First-principles data

## Ge$_5$HfN$_8$ (Pm)
GGA-PBE results
mean distance from the Hf site to its 4 nearest neighbours: 2.015 Å